We ran MS2 on Ba2Cu3AgO4 [C2/m] (remark: doubtful: it includes the strain energy of another functional's geometry) and found that its enthalpy of mixing ΔH_mix from the I41/amd end members BaCu2O2 and BaAg2O2 is -3.658 meV atom⁻¹.